Computed values

When Fe solute in cubic HfN [Fm-3m] (rich limits set by the pure elements or spontaneous vacancies, ignoring other compounds) is calculated with RPBE on r2SCAN geometries (remark: the same calculation in r2SCAN missed its lab check), the activation energy for Hf-vacancy-mediated diffusion at equilibrium under Hf-rich conditions, referenced to the most stable site is 3.58 eV, the activation energy for N-vacancy-mediated diffusion at equilibrium under Hf-rich conditions, referenced to the most stable site is 2.72 eV, the activation energy for Hf-vacancy-mediated diffusion at equilibrium under N-rich conditions, referenced to the most stable site is 2.82 eV and the activation energy for N-vacancy-mediated diffusion at equilibrium under N-rich conditions, referenced to the most stable site is 5.02 eV.
When Be solute in hexagonal HfB<sub>2</sub> [P6/mmm] (rich limits set by the pure elements or spontaneous vacancies, ignoring other compounds) is calculated with DFT-r2SCAN (remark: this method missed its lab check; may not be converged with the cell's size; this route is in doubt), the activation energy for Hf-vacancy-mediated diffusion at equilibrium under Hf-rich conditions, referenced to the most stable site is 14.57 eV and the activation energy for Hf-vacancy-mediated diffusion at equilibrium under B-rich conditions, referenced to the most stable site is 6.54 eV.